Calculated properties

At the r²SCAN+rVV10 level, imidazole adsorbed on Ru (0001), bare (lateral cell area: 1.01 nm²) shows a molecular adsorption energy (negative if bound) of -2.03 eV. At the HSE06-D3(BJ)//r²SCAN+rVV10 level, HfCl4 adsorbed on hydrogen-terminated silicon (110) surface with one H atom on each topmost Si (lateral cell area: 1.25 nm²) (remark: not checked against measurements) shows a molecular adsorption energy (negative if bound) of -0.53 eV. At the HSE06-D3(BJ)//r²SCAN+rVV10 level, HfCl4 adsorbed on a full inhibitor layer of pinacolborane (bound by HBpin + H* → BC6H12O2* + H2; 3.3 per nm²) on amorphous HfO2 with 6.7 OH/nm² (lateral cell area: 1.19 nm²) (remark: not checked against measurements; one patch of a glass that a learned potential made) shows a molecular adsorption energy (negative if bound) of -0.52 eV. At the optB88-vdW//r²SCAN+rVV10 level, tricarbonyl(cycloheptatriene)molybdenum adsorbed on a full inhibitor layer of ethanol (bound by EtOH → C2H5O* + ½ H2; 6.7 per nm²), less one molecule per cell, on W (110), bare (lateral cell area: 1.48 nm²) (remark: not checked against measurements; it binds more strongly between the inhibitors; the reference layer relaxed to a lower form) shows a molecular adsorption energy (negative if bound) of -0.52 eV. According to rev-vdW-DF2//r²SCAN+rVV10, pentakis(dimethylamido)tantalum adsorbed on a full inhibitor layer of aniline (bound by aniline → C6H6N* + ½ H2; 5.4 per nm²) on Cu (111), bare (lateral cell area: 1.48 nm²) (remark: not checked against measurements) has a molecular adsorption energy (negative if bound) of -0.56 eV. According to HSE06-D3(BJ)//r²SCAN+rVV10, GaCl3 adsorbed on a full inhibitor layer of aniline (bound by aniline + OH* → C6H6N* + H2O; 4.5 per nm²) on amorphous Al2O3 with 7.2 OH per nm² (1.11 nm² cell) (remark: not checked against measurements; one patch of a glass that a learned potential made; the slab has a lower form) has a molecular adsorption energy (negative if bound) of -0.64 eV. At the ωB97M-V//r²SCAN+rVV10 level, HfCl4 adsorbed on a full inhibitor layer of pinacolborane (bound by HBpin + H* → BC6H12O2* + H2; 1.7 per nm²), less one molecule per cell, on a-Si3N4 with 4.3 NH2/nm² and 4.3 NH/nm² (lateral cell area: 1.16 nm²) (remark: not checked against measurements; one patch of a glass that a learned potential made; the slab has a lower form) shows a molecular adsorption energy (negative if bound) of -2.21 eV. According to HSE06-D3(BJ)//r²SCAN+rVV10, bis(ethylcyclopentadienyl)ruthenium adsorbed on a full inhibitor layer of butylphosphonic acid (bound by BuPO3H2 + OH* → PC4H10O3* + H2O; 3.4 per nm²), less one molecule per cell, on a-MoO3 with 4.1 OH/nm² (Mo native oxide model) (lateral cell area: 1.46 nm²) (remark: not checked against measurements; its electronic state is in doubt; may be too low, as electrons probably enter the slab's coarsely sampled conduction band; one patch of a glass that a learned potential made; the reference layer relaxed to a lower form) has a molecular adsorption energy (negative if bound) of -0.94 eV. According to r²SCAN+rVV10, bis(cyclopentadienyl)ruthenium adsorbed on amorphous SiO2 after drying, with exposed, strained Si and a free OH coverage of 1.4 per nm² (lateral cell area: 1.45 nm²) (remark: not checked against measurements; one patch of a glass that a learned potential made; the slab has a lower form) has a molecular adsorption energy (negative if bound) of -0.85 eV. According to r²SCAN+rVV10, H2 adsorbed on a full inhibitor layer of acetic acid (bound by AcOH → C2H3O2* + ½ H2; 7.2 per nm²) on Pt (111), bare (lateral cell area: 1.67 nm²) (remark: this method missed its lab check on layers' densities and losses; a bond of the adsorbed molecule is much longer than in the gas) has a molecular adsorption energy (negative if bound) of -0.11 eV. According to r²SCAN+rVV10, H2O adsorbed on a full inhibitor layer of ethanol (bound by EtOH + OH* → C2H5O* + H2O; 3.4 per nm²) on amorphous WO3 with 4.1 OH/nm² (model of the native oxide on W) (lateral cell area: 1.46 nm²) (remark: this method missed its lab check on layers' densities and losses; one patch of a glass that a learned potential made) has a molecular adsorption energy (negative if bound) of -0.62 eV. At the optB88-vdW//r²SCAN+rVV10 level, tricarbonyl(trimethylenemethane)ruthenium adsorbed on a full inhibitor layer of acetylacetone (enol) (bound by Hacac + OH* → C5H7O2* + H2O; 2.5 per nm²), less one molecule per cell, on disordered RuO2 on Ru(0001) with an OH density of 3.8 nm⁻² (ruthenium native-oxide model) (lateral cell area: 1.57 nm²) (remark: not checked against measurements; its electronic state is in doubt; one patch of a glass that a learned potential made) shows a molecular adsorption energy (negative if bound) of -1.05 eV. According to HSE06-D3(BJ)//r²SCAN+rVV10, MoCl5 adsorbed on a full inhibitor layer of acetylacetone (enol) (bound by Hacac + OH* → C5H7O2* + H2O; 2.8 per nm²) on Cu2O(100) surface bearing 5.6 bridging OH groups per nm², representing the native oxide of copper (lateral cell area: 1.43 nm²) (remark: not checked against measurements; its electronic state is in doubt; the adsorbed precursor is ionized, so this holds only at about one per cell) has a molecular adsorption energy (negative if bound) of -1.60 eV. According to r²SCAN+rVV10, hydridodimethylaluminium adsorbed on a full inhibitor layer of aniline (bound by aniline → C6H6N* + ½ H2; 4.5 per nm²), less one molecule per cell, on pristine TiN(100) (lateral cell area: 1.78 nm²) (remark: not checked against measurements) has a molecular adsorption energy (negative if bound) of -1.92 eV. According to ωB97M-V//r²SCAN+rVV10, H2 adsorbed on hydroxylated monoclinic ZrO2(-111) (4.5 bridging OH per nm²) bearing the product of O-H* + MoOF4 → O-MoOF3* + HF (lateral cell area: 1.33 nm²) (remark: not checked against measurements; includes a rearrangement of the surface) has a molecular adsorption energy (negative if bound) of -0.11 eV. According to r²SCAN+rVV10, MoO2Cl2 adsorbed on a full inhibitor layer of (dimethylamino)trimethylsilane (bound by SiMe3(NMe2) → SiC5H14N* + ½ H2; 0.9 per nm²) on bare (010) surface plane of NiSi (Pnma indexing, shortest cell edge along b) (lateral cell area: 1.13 nm²) (remark: not checked against measurements; includes a rearrangement of the surface; the slab has a lower form) has a molecular adsorption energy (negative if bound) of -2.87 eV.